## ScZrS3 (space group P-6c2)
r²SCAN results
V/N: 22.0 Å³ per atom

## Cs2Cu2Te3 (space group P-1)
r2SCAN+rVV10 results
DOS effective mass m_d* of the conduction band: 0.97 m_e
300 K effective density of conduction-band states N_C: 2.4e+19 cm^-3
energy separation to the next conduction band: 1.73 eV
valence-band hole effective mass: 1.4 m_e
hole DOS mass m_dh: 3.0 m_e
effective valence band density of states (300 K): 1.3e+20 cm^-3

## C16H8Cl2N6NiO4 (space group P-1)
r2SCAN+rVV10 results
electron m* at 3° relative to the a axis: 2.2 m_e
conduction-band effective mass 3° off the ac-plane normal: 12 m_e

## Ca2ZnSbP (space group P21/m)
r2SCAN+rVV10 results
elastic constant C44: 27.7 GPa
elastic constant C55: 11.7 GPa
elastic constant C66: 31.2 GPa
elastic constant C15: 10.7 GPa
elastic constant C25: 1.1 GPa
elastic constant C35: -1.7 GPa

## Cs2TlCoF6 (space group Immm)
r2SCAN+U results
ΔE_f: -2.53 eV/atom

## LaAm3N4 (space group Cmmm)
r²SCAN results
color coordinate L*: 61
redness (a*): 1
CIE 1976 b* coordinate: -3
C* value in CIELAB color space: 3

## Na4NpSb3Te8 (space group R-3m)
r2SCAN+rVV10 results
ΔE_f: -0.73 eV/atom

## FeNb4C2S4 (space group P2/m)
r²SCAN results
plasma energy: 2.64 eV
Fermi-surface rms average of v_F: 3.85 ×10⁵ m/s
interconnect figure of merit ρλ: 28.9 ×10⁻¹⁶ Ω m²
minimum plasma frequency: 1.26 eV
maximum plasma frequency: 3.16 eV
ρλ product along the best axis: 21.0 ×10⁻¹⁶ Ω m²

## CeNi2Zn (space group P63/mmc)
r²SCAN results
Ce 5d PDOS at E_F (states/eV/Ce atom): 0.83
Ce 4f PDOS at E_F (states/eV/Ce atom): 1.87
Ni 3d PDOS at E_F (states/eV/Ni atom): 0.49
Zn 3d PDOS at E_F (states/eV/Zn atom): 0.024

## Pd2AuTe4 (space group C2/m)
r2SCAN+rVV10 results
width of the energy range where the principal components of Re ε differ in sign: 0.00 eV
⟨ε_2^inter⟩ (800–2500 nm): 50

## CuC10N2H8Br4 (space group P-1)
r2SCAN+rVV10 results
average QTAIM atomic volume of N: 11.9 Å³
average QTAIM atomic volume of H: 6.4 Å³
average QTAIM atomic volume of Cu: 12.2 Å³
average QTAIM atomic volume of C: 10.6 Å³
average QTAIM atomic volume of Br: 36.2 Å³

## TlHg2PdBr8 (space group P-1)
r2SCAN+rVV10 results
energy above the convex hull: 90 meV per atom
crystal binding energy relative to isolated atoms: 2.15 eV/atom
calculated density: 5.93 g/cm³
spin-orbit-corrected formation energy per atom: -0.463 eV/atom